First-principles data

formula, symmetry, system, functional, volume per atom [Å3/atom]
Ti3PdSi4, Pm, -2% biaxial strain in the (001) plane, DFT (r2SCAN), 14.7
Hf2NbN3, Cmcm, -, DFT (r2SCAN), 11.3